First-principles data

Compound & Case & Method & Remark & Result \\
\hline
antipolar o-ZrO2 (Pbca) containing 3.12% Al and 3.12% Y on a cation basis plus compensating V_O on 1.56% of the O sublattice & unstressed, disorder represented by a single Zr30AlYO63 quasirandom cell & r2SCAN+rVV10 & not checked against measurements & energy relative to the polar Pca21 phase -12.4 meV per formula unit \\
extra H atom at an interstitial site near the amorphous Al2O3/amorphous InGaZnO4 interface & 2.2 Å inside a-InGaZnO4 from interface 2, coordinated by 1 O (q = +1) or 1 In (q = -1), EF = EV of a-InGaZnO4, H2 molecule reference & HSE06 hybrid DFT & one site in one model; not checked against measurements & formation energy (charge +1) -3.24 eV; formation energy (charge -1) 3.67 eV \\